DFT results

* trigonal Ba3HfZr2O9 (space group P-3m1, no. 164), at 600 K: DFT-r2SCAN κ_lat 2.5 W m-1 K-1, lattice contribution to thermal conductivity in the isotopically pure limit 2.5 W m-1 K-1, lattice thermal conductivity at a grain size of 100 nm 2.3 W m-1 K-1, thermal diffusivity of the lattice 0.94 mm²/s, isochoric heat capacity per unit volume 2.66 MJ/(m³ K), heat-capacity-weighted phonon–phonon linewidth in per cent of frequency 7.4
* Mg2V2O7 (space group P-1), electrons: HSE06 with spin–orbit coupling (remark: The electrons are so heavy that they may hop rather than move in bands, which the calculation assumes) Seebeck coefficient α for a doping density of 1e+18/cm³ at 600 K -792 uV/K, Seebeck coefficient α for a doping density of 1e+19/cm³ at 600 K -594 uV/K, Seebeck coefficient α for a doping density of 1e+20/cm³ at 600 K -396 uV/K, Seebeck coefficient α for a doping density of 1e+21/cm³ at 600 K -199 uV/K